DFT results

Formula & Symmetry & System & Theory & Remark & Result \\
\hline
diamond cubic Si & Fd3̄m, #227 & B at a substitutional site adjacent to a native Si interstitial, charge 0, spin 1/2, about Cs symmetry, nucleus: Si with 4 Si at 2.35 to 2.36 Å, 5.61 Å from the atom with the most spin, mean of 2 alike & HSE06 hybrid DFT & this charge is never the stable one; the isotropic part lacks core polarization & weakest principal silicon-29 hyperfine coupling -20.3 MHz; middle principal silicon-29 HFC value by magnitude -20.9 MHz; ²⁹Si principal hyperfine coupling constant of largest magnitude -27.4 MHz \\
bare (110)-oriented molybdenum surface & - & surface Mo atom (bonded to H and 10 Mo, and to C of the adsorbate; level with the adsorbate-free surface's top heavy atom; one of 2 alike) beside reacted SiMe2(NMe2)2 (split into C5H15N2Si (on Mo) and CH3 (on Mo)), coverage 0.89 per nm² & PBEsol ΔSCF on r2SCAN+rVV10 geometries & its lab check passed, but had no case like this; other products may be lower & BE(Mo 3d5/2) relative to the Fermi edge with single-line experimental calibration 227.72 eV; Mo 3d5/2 core-level shift with respect to the substrate line -0.17 eV \\
WAl₅ & P6₃22, #182 & site-exchange disorder, long-range order parameter -0.01, where 1 is ordered and 0 random & LDA on PBEsol geometries & a cell changed shape, which a film might not allow & g(EF), electronic density of states per atom at the Fermi level 0.44 states/(eV atom); excess energy per atom over the defect-free crystal 0.154 eV per atom \\
monoclinic HfO₂ & P2₁/c, #14 & C-on-O substitution adjacent to a Si-on-Hf substitution, charge +3, at a 3-fold site of O, C1 symmetry, local vibrational mode: the highest of 2, mainly a stretch of O-C & HSE06 at r2SCAN's lattice & its lab check passed, but had no case like this & harmonic frequency 1295 1/cm \\
HfGeTe & P4/nmm, #129 & r2SCAN structure & r2SCAN + Boltzmann transport with a constant mean free path & not checked against measurements & [ρ(B) − ρ(0)]/ρ(0) (orbital, B ⊥ J, mean of three axes, Bλ = 100 T nm) 3.5 %; [ρ(B) − ρ(0)]/ρ(0) (orbital, B ⊥ J, mean of three axes, Bλ = 1000 T nm) 110 %; longitudinal orbital MR ratio [ρ(B) − ρ(0)]/ρ(0) at Bℓ = 100 T nm, three-axis mean 3.1 %; longitudinal orbital MR ratio [ρ(B) − ρ(0)]/ρ(0) at Bℓ = 1000 T nm, three-axis mean 60 % \\
gas-phase reaction ZrCl3(OtBu) → ZrCl3(OH) + Me2C=CH2 & - & - & ωB97M-V//PBE0-D3(BJ) & not checked against measurements & 298 K reaction enthalpy 83.3 kJ mol⁻¹; reaction free energy at 298 K and 1 bar 30 kJ mol⁻¹; reaction free energy at 500 K and 1 bar -9 kJ mol⁻¹; reaction free energy at 700 K and 1 bar -49 kJ mol⁻¹ \\
RhCp(CO)2 adsorbed on Rh(111) precovered with 5.7 CO per nm² & - & 1.57 nm² cell & RPBE//rev-vdW-DF2 & the same calculation in rev-vdW-DF2 missed its lab check on clean surfaces & adsorption energy, with more negative values meaning stronger binding -1.11 eV \\
benzene adsorbed on bare Co(0001) & - & coverage 1.19 per nm², intact & r2SCAN+rVV10 & - & net Bader charge of the adsorbate -0.56 e; change in surface work function due to the adsorbate -1.31 eV; magnitude of the net Hirshfeld spin moment on the adsorbate 0.27 Bohr magnetons \\
4H-SiC & - & O-on-C substitution adjacent to O in an interstitial position, 4H polytype, charge +1, spin 1/2, on the hexagonal site of C, about Cs symmetry, nucleus: Si with 4 C at 1.87 to 1.89 Å, 2.98 Å from the atom with the most spin & DD-PBE0 on HSE06 geometries & this charge is never the stable one; the isotropic part lacks core polarization & isotropic ²⁹Si hyperfine parameter A_iso -28.6 MHz; axial component b of the ²⁹Si hyperfine tensor (A∥ = a + 2b) -2.90 MHz \\
rock salt GaN with Zn on 4.17% of the cation sites and Ta on 2.08% of the cation sites & - & stress-free, one quasi-random Ga45Zn2TaN48 cell & DFT-LDA & the same calculation in HSE06 missed its lab check & computed Eg (counting any defect levels) 0.37 eV \\
the gas-phase dissociative ionization e⁻ + Si2Me6 → SiMe2(SiMe3) + CH3⁺ + 2 e⁻ & - & - & B2GP-PLYP-D3(BJ)//ωB97X-D3(BJ) & not checked against measurements & thermochemical reaction threshold ΔE(0 K) 13.43 eV \\
NiPdSi & P-62m & r2SCAN structure & r2SCAN meta-GGA & - & ρλ along the a axis at constant λ 21.5 ×10⁻¹⁶ Ω m²; ρ₀λ product along c (constant mean free path approximation) 15.8 ×10⁻¹⁶ Ω m²; ρλ product (constant mean free path, from the direction-averaged conductivity) 19.2 ×10⁻¹⁶ Ω m² \\